Computed values

Au$_2$MgBa$_2$ in Ibam was studied in r2SCAN, where its principal EFG component V$_{zz}$ at the Au site equals 20.2 ×10²¹ V/m², its asymmetry parameter of the electric field gradient at Au equals 0.47, its unsigned quadrupole coupling constant (QCC) of Au equals 268 MHz and its max. NQR freq. (Au) equals 139 MHz.

Within r2SCAN, Hf4RhIr2 in R-3m is found to have a principal EFG component V$_{zz}$ at the Ir site of 3.32 ×10²¹ V/m², an asymmetry parameter of the electric field gradient at Ir of 0.00, an unsigned quadrupole coupling constant (QCC) of Ir of 65.4 MHz and a max. NQR freq. (Ir) of 32.7 MHz.

Within r2SCAN, In$_3$IrMg$_3$Ge$_2$ in P$\bar{6}$2m is found to have a principal EFG component V$_{zz}$ at the Ir site of 17.3 ×10²¹ V/m² and an asymmetry parameter of the electric field gradient at Ir of 0.00.

Within r2SCAN, Ag2AuIn in I-4m2 is found to have a principal EFG component V$_{zz}$ at the Au site of 1.79 ×10²¹ V/m², an asymmetry parameter of the electric field gradient at Au of 0.00, an unsigned quadrupole coupling constant (QCC) of Au of 23.7 MHz and a max. NQR freq. (Au) of 11.9 MHz.

Within r2SCAN+rVV10, HgI$_3$ in C2 is found to have a principal EFG component V$_{zz}$ at the Hg site of 9.94 ×10²¹ V/m², an asymmetry parameter of the electric field gradient at Hg of 0.61, an unsigned quadrupole coupling constant (QCC) of Hg of 93.1 MHz and a max. NQR freq. (Hg) of 49.4 MHz.

Within r2SCAN, IrRu$_2$La$_6$ in C2/m is found to have a principal EFG component V$_{zz}$ at the Ir site of 29.0 ×10²¹ V/m² and an asymmetry parameter of the electric field gradient at Ir of 0.87.

Os$_2$YbP$_2$ in I4/mmm was studied in r2SCAN, where its principal EFG component V$_{zz}$ at the Os site equals 6.51 ×10²¹ V/m², its asymmetry parameter of the electric field gradient at Os equals 0.00, its unsigned quadrupole coupling constant (QCC) of Os equals 135 MHz and its max. NQR freq. (Os) equals 67.7 MHz.

Sn$_{12}$Pt$_4$La in Im$\bar{3}$ was studied in r2SCAN, where its principal EFG component V$_{zz}$ at the Pt site equals 6.70 ×10²¹ V/m² and its asymmetry parameter of the electric field gradient at Pt equals 0.00.

Within r2SCAN, AuLaAs in P6$_3$/mmc is found to have a principal EFG component V$_{zz}$ at the Au site of -5.21 ×10²¹ V/m², an asymmetry parameter of the electric field gradient at Au of 0.00, an unsigned quadrupole coupling constant (QCC) of Au of 68.9 MHz and a max. NQR freq. (Au) of 34.5 MHz.

PtPdBaGe$_2$ in I$\bar{4}$m2 was studied in r2SCAN, where its principal EFG component V$_{zz}$ at the Pt site equals 7.29 ×10²¹ V/m² and its asymmetry parameter of the electric field gradient at Pt equals 0.00.

Within r2SCAN, ZnIr$_3$Np$_2$ in R$\bar{3}$m is found to have a principal EFG component V$_{zz}$ at the Ir site of 26.3 ×10²¹ V/m², an asymmetry parameter of the electric field gradient at Ir of 0.93, an unsigned quadrupole coupling constant (QCC) of Ir of 518 MHz and a max. NQR freq. (Ir) of 294 MHz.

Within r2SCAN, AuRhLa$_2$C in P4/mmm is found to have a principal EFG component V$_{zz}$ at the Au site of -5.88 ×10²¹ V/m², an asymmetry parameter of the electric field gradient at Au of 0.00, an unsigned quadrupole coupling constant (QCC) of Au of 77.8 MHz and a max. NQR freq. (Au) of 38.9 MHz.

Sn$_4$PtIr$_3$Ba$_2$ in P$\bar{4}$m2 was studied in r2SCAN, where its principal EFG component V$_{zz}$ at the Pt site equals 17.6 ×10²¹ V/m² and its asymmetry parameter of the electric field gradient at Pt equals 0.00.

Within r2SCAN, La3Pd8Au in R3m is found to have a principal EFG component V$_{zz}$ at the Au site of -5.38 ×10²¹ V/m², an asymmetry parameter of the electric field gradient at Au of 0.00, an unsigned quadrupole coupling constant (QCC) of Au of 71.2 MHz and a max. NQR freq. (Au) of 35.6 MHz.

PtFeW$_2$ in I4/mmm was studied in r2SCAN, where its principal EFG component V$_{zz}$ at the W site equals 2.13 ×10²¹ V/m², its principal EFG component V$_{zz}$ at the Pt site equals -15.5 ×10²¹ V/m² and its asymmetry parameter of the electric field gradient at Pt equals 0.00.

Ir$_3$RhK$_4$S$_8$ in R$\bar{3}$m was studied in r2SCAN, where its principal EFG component V$_{zz}$ at the Ir site equals 10.0 ×10²¹ V/m², its asymmetry parameter of the electric field gradient at Ir equals 0.18, its unsigned quadrupole coupling constant (QCC) of Ir equals 198 MHz and its max. NQR freq. (Ir) equals 99.5 MHz.

Within r2SCAN, SnZn$_2$Pt$_2$RhY$_3$ in Amm2 is found to have a principal EFG component V$_{zz}$ at the Sn site of -2.23 ×10²¹ V/m².

Within r2SCAN+rVV10, AuK$_5$P$_2$ in P6$_3$/mmc is found to have a principal EFG component V$_{zz}$ at the Au site of -63.8 ×10²¹ V/m², an asymmetry parameter of the electric field gradient at Au of 0.00, an unsigned quadrupole coupling constant (QCC) of Au of 844 MHz and a max. NQR freq. (Au) of 422 MHz.

IrCrSrP$_2$ in I$\bar{4}$m2 was studied in r2SCAN, where its principal EFG component V$_{zz}$ at the Ir site equals 14.2 ×10²¹ V/m², its asymmetry parameter of the electric field gradient at Ir equals 0.00, its unsigned quadrupole coupling constant (QCC) of Ir equals 280 MHz and its max. NQR freq. (Ir) equals 140 MHz.

Ga$_4$Ir$_2$NiSr in R$\bar{3}$m was studied in r2SCAN, where its principal EFG component V$_{zz}$ at the Ir site equals 1.84 ×10²¹ V/m², its asymmetry parameter of the electric field gradient at Ir equals 0.00, its unsigned quadrupole coupling constant (QCC) of Ir equals 36.4 MHz and its max. NQR freq. (Ir) equals 18.2 MHz.

Au$_2$Ni$_3$Sr in P6/mmm was studied in r2SCAN, where its principal EFG component V$_{zz}$ at the Ni site equals -3.31 ×10²¹ V/m² and its asymmetry parameter of the electric field gradient at Ni equals 0.15.

Within r2SCAN, InPt$_2$Ce in P6$_3$/mmc is found to have a principal EFG component V$_{zz}$ at the Pt site of -3.48 ×10²¹ V/m² and an asymmetry parameter of the electric field gradient at Pt of 0.02.

AuAg$_4$Mg$_5$ in P4/mmm was studied in r2SCAN, where its principal EFG component V$_{zz}$ at the Au site equals -3.03 ×10²¹ V/m², its asymmetry parameter of the electric field gradient at Au equals 0.00, its unsigned quadrupole coupling constant (QCC) of Au equals 40.1 MHz and its max. NQR freq. (Au) equals 20.0 MHz.

Within r2SCAN, InZnIrCa in Cmc2$_1$ is found to have a principal EFG component V$_{zz}$ at the Ir site of -6.40 ×10²¹ V/m² and an asymmetry parameter of the electric field gradient at Ir of 0.86.

Within r2SCAN, ZnIrCa in C2/m is found to have a principal EFG component V$_{zz}$ at the Ir site of -3.36 ×10²¹ V/m² and an asymmetry parameter of the electric field gradient at Ir of 0.84.

Ca2LaIrO6 in P21/c was studied in r2SCAN, where its principal EFG component V$_{zz}$ at the Ir site equals 25.9 ×10²¹ V/m², its asymmetry parameter of the electric field gradient at Ir equals 0.16, its unsigned quadrupole coupling constant (QCC) of Ir equals 511 MHz and its max. NQR freq. (Ir) equals 257 MHz.

Within r2SCAN, BaAuZn2Al in I4mm is found to have a principal EFG component V$_{zz}$ at the Au site of -11.7 ×10²¹ V/m² and an asymmetry parameter of the electric field gradient at Au of 0.00.

Ba8MgGa2 in Imm2 was studied in r2SCAN, where its principal EFG component V$_{zz}$ at the Mg site equals -0.49 ×10²¹ V/m², its asymmetry parameter of the electric field gradient at Mg equals 0.12, its unsigned quadrupole coupling constant (QCC) of Mg equals 2.35 MHz, its max. NQR freq. (Mg) equals 0.703 MHz, its principal EFG component V$_{zz}$ at the Ga site equals 2.97 ×10²¹ V/m² and its asymmetry parameter of the electric field gradient at Ga equals 0.65.

PdCuAgAu in P4mm was studied in r2SCAN, where its principal EFG component V$_{zz}$ at the Au site equals 3.44 ×10²¹ V/m² and its asymmetry parameter of the electric field gradient at Au equals 0.00.

PtAg6Au in P4/mmm was studied in r2SCAN, where its principal EFG component V$_{zz}$ at the Au site equals -0.93 ×10²¹ V/m², its asymmetry parameter of the electric field gradient at Au equals 0.00, its unsigned quadrupole coupling constant (QCC) of Au equals 12.3 MHz and its max. NQR freq. (Au) equals 6.17 MHz.

OsScLi$_4$O$_6$ in C2 was studied in r2SCAN, where its principal EFG component V$_{zz}$ at the Os site equals -1.76 ×10²¹ V/m² and its asymmetry parameter of the electric field gradient at Os equals 0.47.

Within r2SCAN, Sc$_6$AuO$_{12}$ in R$\bar{3}$ is found to have a principal EFG component V$_{zz}$ at the Au site of 5.66 ×10²¹ V/m², an asymmetry parameter of the electric field gradient at Au of 0.00, an unsigned quadrupole coupling constant (QCC) of Au of 74.8 MHz and a max. NQR freq. (Au) of 37.4 MHz.